Calculated properties

a learned potential, quasi-harmonic to first order, on a structure that the potential relaxed and DFT didn't run on Mg₂TiRh₃ (Cmmm, #65) finished: coefficient of linear thermal expansion parallel to c at room temperature (machine learning force field) = 10.8 ppm/°C
a learned potential, quasi-harmonic to first order, on a structure that the potential relaxed and DFT didn't run on Sc₄As₃Se (Cmmm, #65) finished: coefficient of linear thermal expansion parallel to c at room temperature (machine learning force field) = 9.8 ppm/°C